Calculated properties

Crystal; Space group; System; Theory; Remark; Result
Mg₂La; P6₃/mmc, hexagonal; neutral V_Mg (site 1 of 2), 36 atoms/cell; r²SCAN; -; density of states N(E) averaged over approximately EF ± 0.4 eV 0.966 states/eV per atom
Hf₄BN₃; Pm3̄m, cubic; neutral V_N, 32-atom cell, chemical potentials of the pure elements; LDA+SOC; doubtful: it includes the strain energy of another functional's geometry; E_f 4.1 eV
Cs₂PtF₄Cl₂; I4/mmm, tetragonal; -; PBEsol; -; static εr 7
Mn₂₁Au₂C₆; R3m, rhombohedral; pair in the close arrangement; MACE-MPA-0 (machine-learned potential); -; E_int of the pair (< 0 for attraction) -1.834 eV
NiV₂S₄; C2/m, monoclinic; -; PBEsol+DMFT; -; "largest long-lived d-shell local moment in the paramagnetic state 0.398 μ_B; highest instantaneous on-site magnetic moment of the d electrons 1.852 μ_B; quasiparticle mass enhancement 1.477"
AuIn; -; (001) film, about 13 Å thick; HISS+SOC; -; calculated electronic band gap 0.0 eV
(010)-oriented BaScAuS₃ surface; P2₁/m, monoclinic; 7.8-Å-thick slab; LDA; -; calculated electronic band gap 1.9 eV
Sb₂As₂Te₃; Pm, monoclinic; -; optB88-vdW; doubtful: it includes the strain energy of another functional's geometry; formation enthalpy 0.0 eV/atom
Hf4NbC5; C2/m; Ti substituting for Hf (site 1 of 2), 1 in 12; r²SCAN; -; "unit-cell parameter a 5.617 Å; lattice constant b 3.243 Å; length of lattice vector c 13.39 Å; mean distance between the dopant and its 6 nearest neighbours 2.264 Å; volume change per atom -1.166 %"
Ta₂Se; P4/nmm, tetragonal; Zr_Ta (14-fold site), site fraction 1/16; rMS-RPBEl; doubtful: it includes the strain energy of another functional's geometry; substitution energy E_sub 0.2 eV
SrAlVO₅; C2/c, monoclinic; neutral Va_O (4-fold site), 32 atoms/cell; r²SCAN+rVV10; -; "net spin magnetic moment per cell 2 μ_B; largest on-site spin moment 1.189 μ_B"
(101)-oriented Mg₄GaSn₅ surface; P4/mmm, tetragonal; 9.9-Å-thick slab; WC; doubtful; density of states N(E) averaged over approximately EF ± 0.2 eV 0.449 states/eV per atom
IrNi₃Se₈; P3̄m1, trigonal; two-dimensional structure, layer count 1; PBEsol; -; WF 5.1 eV
Cu₂CdSnSe₂Te₂; Fmm2, orthorhombic; -; r²SCAN; doubtful: the average over energy may be far from the value at the Fermi level itself, and can even change the other way; density of states N(E) averaged over approximately EF ± 0.4 eV 0.124 states/eV per atom
(010)-oriented Cd₂HgS₃ surface; Cmc2₁, orthorhombic; 10.8-Å-thick slab; HSE06; -; surface energy σ 0.3 J m⁻²
Pd₅Ag; P4/mmm, tetragonal; -; PBEsol+DMFT; -; "largest long-lived d-shell local moment in the paramagnetic state 0.163 μ_B; highest instantaneous on-site magnetic moment of the d electrons 0.744 μ_B; quasiparticle mass enhancement 1.272"
(010)-oriented V₃C surface; Pnma, orthorhombic; 16.4-Å-thick slab; HSE06; -; density of states N(E) averaged over approximately EF ± 0.2 eV 0.522 states/eV per atom
InGa₅AlAs₇; Cm, monoclinic; Se_As (site 7 of 7), site fraction 1/21; PBEsol; -; "calculated largest energy gap near the Fermi level 0.295 eV; calculated energy gap between occupied and unoccupied states 0.000 eV"
Ba₂Ag₂AsSb; P6̄m2, hexagonal; -; PET-MAD-S 1.6+D3(BJ) (machine-learned potential); without LO-TO splitting; maximum zone-center phonon frequency (no LO-TO splitting) 169 cm^-1
CaTi4O8; R-3m; -; PBEsol; -; density of states N(E) averaged over approximately EF ± 0.4 eV 0.523 states/eV per atom
MgIr4; I4/m; -; PET-MAD-S 1.6 (machine-learned potential); -; "elastic stiffness constant C44 164.9 GPa; νH 0.221; polycrystalline longitudinal sound velocity 4.612 km s⁻¹; shear sound speed (polycrystalline) 2.760 km s⁻¹; θD^el 374.0 K"
La₂Co₂PbGe₃Si₂; C2, monoclinic; -; r²SCAN; -; formation enthalpy -0.5 eV/atom
(0001)-oriented Mg₃YCu₃ surface; P6₃/m, hexagonal; 8.7-Å-thick slab; r²SCAN; -; density of states N(E) averaged over approximately EF ± 0.2 eV 0.581 states/eV per atom
UOSe; P4/nmm; neutral Li interstitial, 24-atom cell; r²SCAN; -; "density of states N(E) averaged over approximately EF ± 0.4 eV 0.776 states/eV per atom; electron spin polarization in an energy window around EF 99.74 %; net spin magnetic moment per cell 17 μ_B; largest on-site spin moment 2.143 μ_B"
GeSi₂; Amm2, orthorhombic; -; r²SCAN; -; "unit-cell parameter a 12.84 Å; lattice constant b 3.886 Å; length of lattice vector c 10.85 Å"
Bi₄Se₃O₄; Amm2, orthorhombic; -; r²SCAN; -; "unit-cell parameter a 8.390 Å; lattice constant b 3.927 Å; length of lattice vector c 13.27 Å; mass density 8.638 g/cm^3; ⟨dNN⟩ 2.414 Å; mean Bi–neighbor distance (4 nearest neighbors) 2.365 Å"
MgHf₄Zr₅; P4/mmm, tetragonal; neutral V_Hf (site 2 of 2), 40-atom cell, chemical potentials of the pure elements; r²SCAN; -; E_f 2.2 eV
Co₂PtNi₉; P3̄m1, trigonal; -; HSE06; -; "density of states N(E) averaged over approximately EF ± 0.4 eV 0.215 states/eV per atom; electron spin polarization in an energy window around EF -7.45 %; largest on-site spin moment 2.154 μ_B; ΔE_mix vs. Pm3̄m PtNi₃ and Pm3̄m CoNi₃ -74.50 meV per atom"
L12 VRh₃; -; Fe_V, 25% Fe substitution; WC; -; "density of states N(E) averaged over approximately EF ± 0.4 eV 0.833 states/eV per atom; electron spin polarization in an energy window around EF 7.66 %; net spin magnetic moment per cell 3.843 μ_B; largest on-site spin moment 3.085 μ_B"
Sr2TiPtO6; I4/m; -; HSE06; -; calculated electronic band gap 2.6 eV
(112̄0)-oriented Sr₂YSbO₆ surface; R3̄, rhombohedral; 8.8-Å-thick slab; vdW-DF2; -; calculated electronic band gap 2.4 eV
(010)-oriented Sc₃As₂ surface; Pnma, orthorhombic; 5.8-Å-thick slab; HISS; -; calculated electronic band gap 0.0 eV